Simulation summary

Q: What does constrained RPA (on r²SCAN's bands without spin) give for LiFeF4 (Cmmm, no. 65) (bands: r2scan)?
A: The repulsion U in the frontier d bands by constrained RPA is 6.4 eV, the Hund's coupling J in the frontier d bands by constrained RPA is 0.55 eV, the ratio U/W of the frontier d bands by constrained RPA is 2.01 and the ratio of the cost of moving an electron between two ions to its orbitals' spread by hopping is 15.51.

Q: What does constrained RPA (on r²SCAN's bands without spin) give for lithium iron silicate (I212121, no. 24) (bands: r2scan)?
A: The repulsion U in the frontier d bands by constrained RPA is 5.7 eV, the Hund's coupling J in the frontier d bands by constrained RPA is 0.52 eV, the ratio U/W of the frontier d bands by constrained RPA is 2.80 and the ratio of the cost of moving an electron between two ions to its orbitals' spread by hopping is 17.08.

Task: estimate the constrained RPA (on PBEsol's bands without spin) result for lithium cuprate (Immm, no. 71).
Answer: repulsion U in the frontier d bands by constrained RPA 3.5 eV, ratio U/W of the frontier d bands by constrained RPA 3.12 and ratio of the cost of moving an electron between two ions to its orbitals' spread by hopping 4.29

Task: estimate the constrained RPA (on PBEsol's bands without spin) result for monoclinic CuF2 (P21/c).
Answer: repulsion U in the frontier d bands by constrained RPA 1.6 eV, ratio U/W of the frontier d bands by constrained RPA 1.12 and ratio of the cost of moving an electron between two ions to its orbitals' spread by hopping 1.31